DFT-r2SCAN predicts that tetragonal iron germanide (Fe3Ge) in I4/mmm has a product of resistivity and electron mean free path along the least favourable axis of 9.05 ×10⁻¹⁶ Ω m² and a degree of spin polarization of the current of 67 %. r2SCAN+rVV10 gives tetragonal LaTe2O5Br in I4/mmm a magnitude of C_Q(Br) of 48.1 MHz and a highest NQR transition frequency for Br of 24.8 MHz. r2SCAN+U predicts that Sr4Ni3O9 in P321 has a first-neighbor distance r(Ni–O) of 1.83 angstrom and a first-neighbor distance r(Sr–O) of 2.43 angstrom. DFT-r2SCAN predicts that trigonal intermetallic Zr2AuZn6 in P-3m1 has an ε″ (interband, 0.5 eV) of 85, an ε″ (interband, 0.75 eV) of 62, an ε″ (interband, 1 eV) of 41, an ε″ (interband, 1.25 eV) of 30, an ε″ (interband, 1.5 eV) of 22 and an ε″ (interband, 2 eV) of 18.